Q: What does SCAN give for As2S2Se (R-3m) (in the Sc2S2Se lattice)?
A: The electron effective mass is 0.18 mₑ.

Task: estimate the r2SCAN+D4 result for C11H20N2O3 (P1) (remark: doubtful: the cell isn't fully relaxed).
Answer: electron effective mass 4.02 mₑ

Q: What does PBEsol+D3 give for InSnO3 (P-31m)?
A: The electron effective mass is 0.19 mₑ.

Q: What does HSE06 give for BiTlF6 (Fm-3m) (-1.2% uniaxial strain along [001])?
A: The electron effective mass is 0.42 mₑ.

Q: What does r²SCAN give for Cu2CdSiSe4 (I-42m)?
A: The electron effective mass is 0.11 mₑ.

Q: What does LDA give for Ba2LaSbO6 (R-3) (under biaxial strain of -1.5% in the (0001) plane)?
A: The electron effective mass is 0.62 mₑ.

Task: estimate the OFR2 result for GaVO4 (C2/m) (remark: doubtful).
Answer: electron effective mass 1.78 mₑ

Task: estimate the optB88-vdW result for 1T-PtS2 (+4.5% [11-20]/[0001] shear strain) (remark: doubtful).
Answer: electron effective mass 0.27 mₑ

Task: estimate the PBEsol result for CsGaTe2 (Ama2).
Answer: electron effective mass 0.66 mₑ

Q: What does r2SCAN+D3(BJ) give for Kr (Fm-3m) (under biaxial strain of +2% in the (111) plane)?
A: The electron effective mass is 0.48 mₑ.
When unstrained Kr (solid, Fm-3m) is measured, the electron mass is 0.5 m_e (from Wannier series of methyl iodide impurity, impurity absorption spectra).

Task: estimate the PBEsol result for SnS2 (Fd-3m) (+2.4% [001]/[110] shear strain).
Answer: electron effective mass 0.39 mₑ

Q: What does HSE06+D3 give for CS14 (R-3m) (under biaxial strain of -1.5% in the (0001) plane) (remark: doubtful)?
A: The electron effective mass is 0.66 mₑ.

Task: estimate the r²SCAN result for Cs2NaYbCl6 (Fm-3m) (under biaxial strain of +1.2% in the (001) plane).
Answer: electron effective mass 1.26 mₑ

Task: estimate the r²SCAN result for P4SiSe8 (F-43m).
Answer: electron effective mass 0.21 mₑ

Q: What does PBEsol give for RbAgC2 (P42/mmc) (in the CsAgC2 lattice)?
A: The electron effective mass is 0.45 mₑ.

Q: What does PBEsol give for As3N5 (C2/c)?
A: The electron effective mass is 0.34 mₑ.

Q: What does HSE06 give for Ag2CdSiS2Se2 (C2) (under uniaxial strain of -0.8% in the [010] direction)?
A: The electron effective mass is 0.18 mₑ.

Task: estimate the HSE06+D3 result for Hf2SnSSe5 (P3m1) (+2% biaxial strain in the (0001) plane, other dimensions held).
Answer: electron effective mass 0.46 mₑ

Task: estimate the HSE06 result for wolframite-type GaTaO4.
Answer: electron effective mass 0.85 mₑ

Task: estimate the r2SCAN+D3(BJ) result for 1T-SnSe2 (P-3m1) (-0.75% biaxial strain in the (10-10) plane).
Answer: electron effective mass 0.32 mₑ
As measured, unstrained SnSe2 (trigonal, P-3m1) has an electron mass of 0.4 m_e.

Task: estimate the PBEsol result for CaMgTi4O10 (Amm2) (under uniaxial strain of +1% in the [001] direction) (remark: doubtful).
Answer: electron effective mass 1.26 mₑ

Q: What does WC give for Mg2RuH6 (Fm-3m)?
A: The electron effective mass is 0.71 mₑ.

Q: What does PBEsol+D3 give for Sn3As4 (P-43m) (at 1 GPa)?
A: The electron effective mass is 0.24 mₑ.

Q: What does WC give for In3Al2P3As2 (Cm)?
A: The electron effective mass is 0.07 mₑ.

Task: estimate the HSE06 result for Ga5PAs3Sb (Imm2).
Answer: electron effective mass 0.07 mₑ

Q: What does HSE06 give for CsRbAu2SSe (Amm2)?
A: The electron effective mass is 0.33 mₑ.

Q: What does HSE06 give for NaS (Cmce) (+1.5% [100]/[010] shear strain)?
A: The electron effective mass is 0.62 mₑ.

Task: estimate the PBEsol result for AgTaO3 (C2/m) (at 1.5 GPa).
Answer: electron effective mass 0.50 mₑ

Q: What does LDA give for W4Se5Te3 (Cm) (remark: doubtful)?
A: The electron effective mass is 0.50 mₑ.

Q: What does PBEsol give for KS3 (C2)?
A: The electron effective mass is 1.40 mₑ.

Task: estimate the PBEsol result for SiO2 (Ama2) (12 GPa).
Answer: electron effective mass 0.48 mₑ
Experimentally, SiO2 (amorphous) has an electron mass of 0.5 m_e (film, tunnelling effective mass, thermally grown thin oxide, Fowler-Nordheim tunnelling).

Q: What does PBEsol give for NiWO4 (P2/c)?
A: The electron effective mass is 0.84 mₑ.